Computed values

r2SCAN predicts that CuAl5S8 (#216) has a shear modulus of 51 GPa and an E of 130 GPa.